DFT results

Task: estimate the transition-state theory on optB88-vdW//r2SCAN+rVV10 result for the reaction O-H* + MoO2Cl2 → O-MoO2Cl* + HCl at a full inhibitor layer of (diethylamino)trimethylsilane (bound by SiMe3(NEt2) + H* → SiC3H9* + C4H11N; 2.8 per nm²) on a-SiO2 (4.1 OH/nm²) (in-plane cell area 1.45 nm², pressure of the gas 10 Pa) (remark: not checked against measurements; one patch of a glass that a learned potential made; the slab has a lower form; with estimated vibrations).
Answer: Arrhenius activation energy of the reaction from the adsorbed state at 400 °C 1.18 eV, log10(k/s⁻¹) from the adsorbed state at 400 °C 2.6, common logarithm of the rate coefficient for the reverse process (per second) at 400 °C 7.9 and base-10 logarithm of the reactive sticking coefficient, 400 °C -10.4